DFT results

| Formula | Symmetry | System | Functional | Density of states within about 0.4 eV of the Fermi level [states/eV per atom] |
|---|---|---|---|---|
| W3Mo5N8 | Cm | neutral W-on-Mo antisite (site 3 of 3), 32-atom cell | r2SCAN+SOC | 0.349 |
| WC-type NbN | P-6m2, #187 | tin-for-niobium substitution (SnNb), 25% Sn-doped, under +0.75% (0001) epitaxial strain | PBEsol | 0.279 |
| Ni3PtCo2Si6 | Pm, #6 | - | PBE | 0.284 |
| AuSrSi3 | I4mm, #107 | neutral missing silicon atom (VSi) (5-fold site), (001) biaxial strain ε = +0.75% (indexed on the ordered crystal's axes), 25 atoms per cell | PBEsol | 0.302 |
| breithauptite (NiSb) | P63/mmc | - | LDA | 0.553 |
| GaB5P3As3 | P3m1, #156 | lead-for-boron substitution (PbB) (site 3 of 5), sublattice concentration 1/15 | r2SCAN | 0.083 |
| Co3Ti3Si2Ge | P-6, #174 | - | r2SCAN | 0.660 |
| Nb6AlGa | Pm-3 | neutral Al vacancy, 32-atom cell | PBEsol | 1.274 |